Computed values

When BaCuMnS3 (Cmcm) is calculated with DFT (r2SCAN), the mean Bader charge (Ba) is 1.47 e, the mean Bader charge (Cu) is 0.52 e, the mean Bader charge (Mn) is 1.33 e and the mean Bader charge (S) is -1.11 e.
We ran r2SCAN+rVV10 on Rb$_{2}$ScSe$_{3}$ (Cmcm) and found that its colour CIELAB (L*) is 59, its colour CIELAB (a*) is 8, its colour CIELAB (b*) is 25 and its colour CIELAB (C*) is 26.
When HfPdGe (P2$_{1}$/m) is calculated with DFT (r2SCAN), the elastic constant (C11) is 276 GPa, the elastic constant (C12) is 122 GPa, the elastic constant (C13) is 111 GPa, the elastic constant (C22) is 255 GPa, the elastic constant (C23) is 130 GPa and the elastic constant (C33) is 266 GPa.
We ran DFT (r2SCAN) on Zr$_{4}$PdPt$_{3}$ (Pm) and found that its states at Fermi level with spin-orbit coupling is 0.60 per eV per atom.
When Ra$_{2}$ScIrO$_{6}$ (Fm$\bar{3}$m) is calculated with DFT (r2SCAN), the wavelength (dip in reflectance) is 430 nm and the reflectance (dip in reflectance) is 10 %.
When HfTi$_{2}$V (P4/mmm) is calculated with DFT (r2SCAN), the mean spins with what they induce (V) is 3.26 μB.
When Au$_{2}$PdAl (P4/mmm) is calculated with DFT (r2SCAN), the field gradient Vzz (Pd) is -5.84 ×10²¹ V/m², the field gradient's asymmetry (Pd) is 0.00, the quadrupole coupling size (Pd) is 93.2 MHz, the highest NQR line (Pd) is 28.0 MHz, the field gradient Vzz (Al) is 0.44 ×10²¹ V/m² and the field gradient's asymmetry (Al) is 0.00.
When PuBr5Cl (Cm) is calculated with r2SCAN+rVV10, the formation energy is -1.10 eV/atom.